Simulation summary

compound	case	functional	remark	Bader charge of the reacting Al atom at the transition state [e]	Bader charge of the reacting H atom at the transition state [e]
amorphous Al2O3 surface with an OH density of 7.2 nm⁻²	reaction C3H9OSi* + H* → C3H10OSi at a full inhibitor layer of (diethylamino)trimethylsilane (bound by SiMe3(NEt2) + H* → SiC3H9* + C4H11N; 2.7 per nm²), 1.11 nm² cell	r2SCAN+rVV10	one patch of a glass that a learned potential made; the slab has a lower form	2.59	0.64